* diamond cubic Si in Fd-3m, interstitial Al, charge +2, 1 unpaired electron, no free-carrier scattering: r²SCAN + T-matrix and Boltzmann transport (remark: this method missed its lab check on dopants that give free carriers; leaves out scattering by the defect's spin or reorientation) defect concentration n_d that lowers κ_L by 10% at 300 K 1.5e+19 per cm³, defect concentration n_d that lowers κ_L by 50% at 300 K 2.9e+20 per cm³